Simulation summary

optB88-vdW//rev-vdW-DF2 gives the splitting of cyclo[C(CH2CH3)(SiCl2)CHCHCHCH] into cyclo[C(CH2CH3)(SiCl)CHCHCHCH] and atomic chlorine on silicon-terminated IrSi(011) (all species adsorbed, axes b < a < c) (remark: not checked against measurements) a reaction energy (each species adsorbed separately) of -0.01 eV.
transition-state theory on HSE06-D3(BJ)//r2SCAN+rVV10 gives the reaction N-H* + ZrCp(NMe2)3 → N-Zr(NMe2)3* + CpH (ZrCp(NMe2)3 = (cyclopentadienyl)tris(dimethylamido)zirconium) on amorphous Si3N4 film surface with NH2 and NH site densities of 4.3 and 4.3 nm⁻², respectively (1.16 nm² cell, gas at 10 Pa) (remark: r2SCAN+rVV10 missed its lab check on sticking probabilities; includes a surface proton's move; its edge-sharing tetrahedra may be unusually reactive; one patch of a glass that a learned potential made; the slab has a lower form; with estimated vibrations) a log10 of the net rate per site in s⁻¹, ignoring competing reactions (150 °C) of -8.1, a log10 of the net rate per site in s⁻¹, ignoring competing reactions (250 °C) of -7.4, a log10 of the net rate per site in s⁻¹, ignoring competing reactions (350 °C) of -6.9 and a log10 of the net rate per site in s⁻¹, ignoring competing reactions (450 °C) of -6.5.
optB88-vdW//rev-vdW-DF2 gives the reaction Rh(C2H4)2Cp(g) + 18 H2O(g) → Rh(s) + 9 CO2(g) + 49/2 H2(g) (remark: this method missed its lab check, putting depositions too far uphill) an electronic reaction energy of 6.49 eV, a reaction free energy with each gas at 1 bar (200 °C) of -5.03 eV, a reaction free energy with each gas at 1 bar (300 °C) of -6.54 eV and a reaction free energy with each gas at 1 bar (400 °C) of -8.12 eV.
rev-vdW-DF2 predicts that the process *cyclo-C5H5 → *CHCHCHCHCH on the Co(0001) facet (remark: not checked against measurements) has a reaction energy (each species adsorbed separately) of 0.26 eV.
HSE06 on r2SCAN geometries predicts that an O atom (bonded to 1 In and 2 Ga; 3.28 Å from the defect) at an O vacancy (charge 0; the missing O was bonded to 2 In and 1 Ga; nearest metals In at 1.8 Å, In at 2.3 Å, Ga at 3.0 Å, Ga at 3.1 Å and Ga at 3.3 Å) in amorphous In-Ga-O with In:Ga = 1:1 (remark: such values missed their lab check; a learned potential made the glass; the sign means little, as η is near 1) has a quadrupole coupling C_Q of ¹⁷O of 5.25 MHz.
HSE06 on r2SCAN geometries gives W-doped β-Ga2O3 (C2/m, 8.33% of Ga sites substituted, 3.2×10²¹ cm⁻³) (periodic array of neutral dopants, site beside 6 O, at the undoped r2SCAN lattice, site symmetry m, no spin-orbit coupling) (remark: not checked against measurements) a shift of the valence band edge on doping (aligned at the host's cores) of -0.082 eV, a spectral weight kept by the valence band edge of 96 %, a share of the valence band edge on W of 0.2 %, a spin splitting of the valence band edge (minority minus majority) of 0.059 eV, a shift of the conduction band edge on doping (aligned at the host's cores) of 0.222 eV and a spectral weight kept by the conduction band edge of 89 %.
rev-vdW-DF2 gives the net deposition reaction RuCl4 (g) + 4⁄3 SiH3CH3 (g) -> Ru (s) + 4⁄3 SiCl3CH3 (g) + 2 H2 (g) (remark: this method missed its lab check, putting depositions too far uphill) an electronic reaction energy of -5.41 eV, a reaction free energy with each gas at 1 bar (200 °C) of -5.75 eV, a reaction free energy with each gas at 1 bar (300 °C) of -5.81 eV and a reaction free energy with each gas at 1 bar (400 °C) of -5.88 eV.
r2SCAN predicts that an O atom (bonded to 2 In and 2 Zn; 3.62 Å from the defect) at an O vacancy holding one H (charge -1; as H on metal; the missing O was bonded to 1 Ga and 2 Zn; nearest metals Ga at 1.6 Å, Zn at 2.4 Å, Zn at 2.8 Å, Zn at 3.3 Å and Ga at 3.3 Å) in low-density a-InGaZnO4 model with ρ = 5.53 g·cm⁻³ (remark: such values missed their lab check; a learned potential made the glass; metals trap two of the electrons, and in HSE06 such forms are almost never as stable as charge +1) has a quadrupole coupling C_Q of ¹⁷O of 1.23 MHz and a field-gradient asymmetry η of 0.18.
r2SCAN + T-matrix and Boltzmann transport predicts that La on C's site in C in Fd-3m (charge -1, no free-carrier scattering) (remark: this method missed its lab check on dopants that give free carriers; rough, as it's largely extrapolated to long waves) has a lattice thermal conductivity at 300 K (1e21 defects/cm³) of 77.4 W/(m K).
B2GP-PLYP-D3(BJ)//ωB97X-D3(BJ) predicts that the gas-phase dissociative electron attachment e⁻ + TiCpH2 → TiCpH⁻ + H (remark: not checked against measurements; a ground state's spin is unsure) has a thermochemical threshold energy at 0 K of 2.16 eV.
HSE06 (partly with r2SCAN force constants) + T-matrix and Boltzmann transport predicts that the C_{O} defect in monoclinic Ga2O3 (threefold (two tetrahedral Ga neighbors) O site, charge +4, C relaxed off the site, like an interstitial beside a vacancy, no free-carrier scattering, averaged over directions) (remark: the same calculation in r2SCAN missed its lab check on dopants that give free carriers; the defect's scattering is probably a little low; rough, as an atom is too loosely held to be harmonic) has a threshold defect concentration (lowering the lattice thermal conductivity at 300 K by 10%) of 5.8e+18 cm⁻³ and a threshold defect concentration (lowering the lattice thermal conductivity at 300 K by 50%) of 9e+19 cm⁻³.
HSE06 gives the polar Pca2₁ phase of HfO2 with 12.5 cat.% Tm and compensating vacancies on 3.12% of O sites (stress-free, one quasi-random Hf28Tm4O62 cell, single domain, axis 1 the long one and 3 along the polarization as counted from fluorite) (remark: not checked against measurements) an elastic constant C44 of 80 GPa, an elastic constant C55 of 60 GPa and an elastic constant C66 of 104 GPa.
r2SCAN+rVV10 gives a surface O atom (bonded to 5 Mg; level with the surface's top heavy atom; one of 16 alike) of bare MgO(100) a shortest bond length O-Mg of 2.10 Å and a longest bond length O-Mg of 2.12 Å.
PBE0-D3(BJ) gives the gas-phase reaction SbPhCl2 → SbCl2 + Ph (remark: not checked against measurements) a bond dissociation enthalpy at 298 K of 277.2 kJ/mol and a reaction entropy at 298 K and 1 bar of 178 J/(mol K).
r2SCAN gives an O atom (bonded to 2 Ga and 1 Zn; 2.82 Å from the defect) at an O vacancy holding two H (charge 0; as two H on metals; the missing O was bonded to 3 Ga; nearest metals Ga at 1.6 Å, Ga at 2.0 Å, Ga at 2.1 Å, Ga at 3.5 Å and Ga at 3.5 Å) in amorphous Ga-Zn-O with Ga:Zn = 5:1 (remark: not checked against measurements; a learned potential made the glass; with the core hole its sign may differ) an initial-state O 1s binding-energy shift (relative to its element's mean in the defect-free film) of 0.32 eV and an initial-state O 1s binding-energy shift (relative to the same atom without the defect) of 0.21 eV.
harmonic transition-state theory on RPBE//rev-vdW-DF2 predicts that the reaction SiCl2CH2CHCH2* → CH2CHCH2* + SiCl2* on Si-terminated MnP-type RhSi(011) (axes b < a < c) has a log10 of the forward rate constant in s⁻¹ (200 °C) of 12.1, a log10 of the forward rate constant in s⁻¹ (300 °C) of 12.5, a log10 of the forward rate constant in s⁻¹ (400 °C) of 12.7 and a log10 of the backward rate constant in s⁻¹ (300 °C, per site at unit coverages) of 7.5.
HSE06 (partly with r2SCAN force constants) + T-matrix and Boltzmann transport predicts that the Zr_{C} defect in 3C-SiC in F-43m (neutral, Zr relaxed off the site, like an interstitial beside a vacancy, 1e20 defects/cm³) (remark: the same calculation in r2SCAN missed its lab check; may not be converged in the phonon mesh; from a small supercell, whose images affect the defect strongly) has a reduction of the lattice thermal conductivity at 300 K of 72 % and an added thermal resistivity at 300 K of 4.7 m K/kW.
r2SCAN molecular dynamics gives one impact of a neutral 25 eV Ar atom on pristine Si0.5Ge0.5(100) in the p(2×2) asymmetric-dimer configuration (incident along the normal, aimed at a point 0.1 Å from the highest atom, which is Ge, on a line that passes 0.09 Å from Ge at the top and 1.84 Å from Ge 1.7 Å below the top, slab at 0 K, depths below the host's highest atom, negative above it) (remark: one trajectory, not a mean) a kinetic energy of the projectile (at 54.6 fs) of 1.84 eV.
ωB97X-D3(BJ) gives gaseous W(C2H4)(CO)4⁻ (doublet, anion of: tetracarbonyl(ethylene)tungsten) a lowest Hirshfeld spin population on one carbonyl ligand of -0.04 and a highest Hirshfeld spin population on one carbonyl ligand of 0.27.
scalar-relativistic LDA gives the Br–Au pair (neutral atoms, isolated) (lowest electronic state found, relative to the separate atoms) (remark: not checked against measurements) an interaction energy (0.35 Å apart) of 9427.6 eV, an interaction energy (0.4 Å apart) of 6494.9 eV, an interaction energy (0.45 Å apart) of 4579.1 eV, an interaction energy (0.5 Å apart) of 3255.8 eV, an interaction energy (0.6 Å apart) of 1722.9 eV and an interaction energy (0.7 Å apart) of 987.2 eV.
r2SCAN+rVV10 predicts that the etch step *TiCl2 + *Cl → TiCl3(g) (the Ti is an adatom, and takes Cl from the terrace) on Ti(0001) with 0.8 Cl/nm² on the terrace (1.19 nm² cell) (remark: other bonds change too; r2SCAN+rVV10's magnetism here may be an artefact) has a zero-point correction to the activation barrier of -0.02 eV.
scalar-relativistic r2SCAN predicts that the Li–Pb pair (neutral atoms, isolated) (lowest electronic state found, the interaction energy over the bare nuclei's repulsion) (remark: not checked against measurements; lacks spin-orbit coupling, which matters here) has a screening function (2.2 Å apart) of -0.000704.
r2SCAN + T-matrix and Boltzmann transport gives the Sn_{Al} defect in aluminum nitride AlN (charge +1, no free-carrier scattering, 1e20 defects/cm³, averaged over directions) (remark: this method missed its lab check on dopants that give free carriers; the defect's scattering is probably a little low) a lattice thermal conductivity at 300 K (with only the defect's force-constant change) of 275 W/(m K).
LAK + Boltzmann transport with a constant relaxation time gives Ta4AlC3 in P63/mmc (r2SCAN structure) (remark: the same calculation in r2SCAN missed its lab check on Hall coefficients for a constant mean free path) an ordinary weak-field Hall coefficient at 295 K (negative if electron-like) (field along a) of -7.75 ×10⁻¹⁰ m³/C, an ordinary weak-field Hall coefficient at 295 K (negative if electron-like) (field along c) of -1.48 ×10⁻¹⁰ m³/C and an ordinary weak-field Hall coefficient at 295 K (negative if electron-like) (averaged over directions) of -5.66 ×10⁻¹⁰ m³/C.